[an independent-particle absorption spectrum (r2SCAN+rVV10, shifted to HSE06's gap)] AlKH2F2 (#123), gap: HSE06, wavelength: 589, thickness: 500: computed offset of the absorption edge above Eg = 0.35 eV, polarization anisotropy of the absorption onset = 1.20 eV, linear absorption coefficient at a wavelength of 589 nm = 0.00 per μm, theoretical maximum solar cell efficiency for a film 500 nm thick = 0.0 %, real refractive index (589 nm) = 1.53, optical anisotropy Δn (589 nm) = 0.035